{"compound": "orthorhombic perovskite barium plumbate", "method": "GGA-PBEsol", "energy of formation [eV/atom]": -1.82}
{"compound": "Sc4HfZrO10", "space_group": "Amm2, #38", "method": "GGA-PBE", "energy of formation [eV/atom]": -3.55}
{"compound": "anatase-type zirconium oxide", "method": "GGA-PBEsol", "remark": "doubtful: it includes the strain energy of another functional's geometry", "energy of formation [eV/atom]": -3.49, "lab value": "ZrO2 (baddeleyite, P21/c): formation enthalpy = -1097.5 kJ/mol (298.15 K)"}
{"compound": "In2NAs", "space_group": "Pmc21", "method": "r2SCAN+D3(BJ)", "remark": "doubtful: it includes the strain energy of another functional's geometry", "energy of formation [eV/atom]": -0.12}
{"compound": "GeSi2C2", "space_group": "R3m, #160", "method": "LAK", "remark": "doubtful: it includes the strain energy of another functional's geometry", "energy of formation [eV/atom]": 0.27}
{"compound": "Na3LiBr3Cl", "space_group": "R3m, #160", "method": "PET-OMat-S (machine-learned potential)", "energy of formation [eV/atom]": -1.70}
{"compound": "ordered Li2Se0.75S0.25", "space_group": "Pm-3m, #221", "method": "WC", "energy of formation [eV/atom]": -1.32}
{"compound": "ordered Sr0.5Ca0.5H2", "space_group": "Pmn2_1, #31", "method": "GGA-PBEsol", "remark": "doubtful: it includes the strain energy of another functional's geometry", "energy of formation [eV/atom]": -0.60}
{"compound": "YAlScGaN4", "space_group": "Cm, #8", "method": "GGA-PBE", "energy of formation [eV/atom]": -1.07}
{"compound": "wurtzite magnesium selenide", "space_group": "P6_3mc, #186", "method": "PBEsol+D3", "remark": "doubtful: it includes the strain energy of another functional's geometry", "energy of formation [eV/atom]": -1.22, "lab value": "MgSe (phase not stated): formation enthalpy = -65.2 kcal/mol (298 K)"}
{"compound": "Nb3Te4", "space_group": "P6_3/m, #176", "method": "GGA-PBEsol", "energy of formation [eV/atom]": -0.47}
{"compound": "ordered W0.5Mo0.5Se2", "space_group": "Pmmn, #59", "method": "GGA-PBE", "remark": "doubtful: it includes the strain energy of another functional's geometry", "energy of formation [eV/atom]": -0.58}
{"compound": "Mg3Sc", "space_group": "Pm-3m, #221", "method": "PET-MAD-S 1.6 (machine-learned potential)", "energy of formation [eV/atom]": -0.03}
{"compound": "Al3GaP2As2", "space_group": "Fmm2, #42", "method": "GGA-PBE", "energy of formation [eV/atom]": -0.51}
{"compound": "LiAlSi", "space_group": "P4/nmm, #129", "method": "rev-vdW-DF2", "remark": "doubtful: it includes the strain energy of another functional's geometry", "energy of formation [eV/atom]": -0.16}
{"compound": "ordered Ga0.75Al0.25N", "space_group": "P3m1, #156", "method": "GGA-PBEsol", "remark": "doubtful: it includes the strain energy of another functional's geometry", "energy of formation [eV/atom]": -0.84}
{"compound": "Zr3InN4", "space_group": "Pm-3m, #221", "method": "PET-MAD-S 1.6 (machine-learned potential)", "energy of formation [eV/atom]": -1.39}
{"compound": "HfTi2N3", "space_group": "P-3m1", "method": "GGA-PBE", "remark": "doubtful: it includes the strain energy of another functional's geometry", "energy of formation [eV/atom]": -1.94}
{"compound": "W2MoGe2Si4", "space_group": "Imm2, #44", "method": "GGA-PBE", "energy of formation [eV/atom]": -0.24}
{"compound": "BeZn2S2Te", "space_group": "Imm2, #44", "method": "PET-OMat-S (machine-learned potential)", "energy of formation [eV/atom]": -0.66}
{"compound": "HfWO4", "space_group": "P2_1/c, #14", "method": "DFT-LDA", "energy of formation [eV/atom]": -2.91}
{"compound": "YSc3In2N6", "space_group": "Pmm2, #25", "method": "PET-OMat-S (machine-learned potential)", "energy of formation [eV/atom]": -1.15}
{"compound": "rhombohedral gallium trifluoride", "method": "SevenNet-0 (machine-learned potential)", "energy of formation [eV/atom]": -2.58, "lab value": "formation enthalpy = -1163.2 kJ/mol (298 K)"}
{"compound": "Al3As2P", "space_group": "Cmc2_1, #36", "method": "r2SCAN meta-GGA", "remark": "doubtful: it includes the strain energy of another functional's geometry", "energy of formation [eV/atom]": -0.67}